Calculations on the reaction O-H* + HfCp(NMe2)3 → O-Hf(C5H5)(NMe2)2* + HNMe2 (HfCp(NMe2)3 = (cyclopentadienyl)tris(dimethylamido)hafnium) at a full inhibitor layer of butyl(dimethylamino)dimethylsilane (bound by SiMe2(nBu)(NMe2) + H* → SiC6H15* + C2H7N; 2.5 per nm²), less one molecule per cell, on amorphous HfO2 with 6.7 OH per nm² (1.19 nm² cell, gas at 10 Pa) with transition-state theory on rev-vdW-DF2//r²SCAN+rVV10 (remark: not checked against measurements; one patch of a glass that a learned potential made; with estimated vibrations) yield a log10 of the site-normalised net rate (s⁻¹) at 150 °C, parallel reactions not considered of -9.4, a log10 of the site-normalised net rate (s⁻¹) at 250 °C, parallel reactions not considered of -8.7 and a log10 of the site-normalised net rate (s⁻¹) at 350 °C, parallel reactions not considered of -8.3.
With transition-state theory on ωB97M-V//r²SCAN+rVV10, we obtain for the reaction O-H* + HfCp(NMe2)3 → O-Hf(C5H5)(NMe2)2* + HNMe2 (HfCp(NMe2)3 = (cyclopentadienyl)tris(dimethylamido)hafnium) at a full inhibitor layer of trimethoxy(phenyl)silane (bound by SiPh(OMe)3 + H* → SiC8H11O2* + CH4O; 2.1 per nm²), less one molecule per cell, on amorphous SiO2 film surface with an areal OH density of 4.1/nm² (1.45 nm² supercell, gas pressure 10 Pa) (remark: not checked against measurements; one patch of a glass that a learned potential made; the reference layer relaxed to a lower form; the slab has a lower form; with estimated vibrations) a log10 of the site-normalised net rate (s⁻¹) at 150 °C, parallel reactions not considered of 4.1, a log10 of the site-normalised net rate (s⁻¹) at 250 °C, parallel reactions not considered of 4.1 and a log10 of the site-normalised net rate (s⁻¹) at 350 °C, parallel reactions not considered of 3.8.